BiRbS₂ (R-3m); r2SCAN; net magnetic moment μ: 0.00 μB per atom
ThBi (Fm-3m); r2SCAN; net magnetic moment μ: 0.00 μB per atom
Ag₂BaRa₄Rb (P4/mmm); r²SCAN+rVV10; net magnetic moment μ: 0.06 μB per atom
Si2TeS3 (C2); r2SCAN; net magnetic moment μ: 0.00 μB per atom
Na2Pt2B (P4/mbm); r2SCAN; net magnetic moment μ: 0.00 μB per atom
Pb₃Te₂Se (P-3m1); r²SCAN+rVV10; net magnetic moment μ: 0.00 μB per atom
NaCuCo2O4 (P-3m1); r²SCAN+U; net magnetic moment μ: 0.00 μB per atom
Ag2HgI4 (I-4); HSE06+D3; net magnetic moment μ: 0.00 μB per atom
Hg₃Tb (P6₃/mmc); r2SCAN (remark: 4f moments left out); net magnetic moment μ: 0.00 μB per atom
Na3Cu3P2 (P-3m1); r²SCAN+rVV10; net magnetic moment μ: 0.00 μB per atom
half-Heusler CdLiP; HSE06; net magnetic moment μ: 0.00 μB per atom
ScCsTe₂ (P6₃/mmc); r²SCAN+rVV10; net magnetic moment μ: 0.00 μB per atom
Ba₂Li₂SiH₂ (P-3m1); HSE06+D3; net magnetic moment μ: 0.00 μB per atom
NbBeB (Immm); r2SCAN; net magnetic moment μ: 0.00 μB per atom
CdCu₂La₂ (P4/mbm); r2SCAN; net magnetic moment μ: 0.00 μB per atom
Sn₃Pt₂NiMg₃ (Imm2); r2SCAN; net magnetic moment μ: 0.00 μB per atom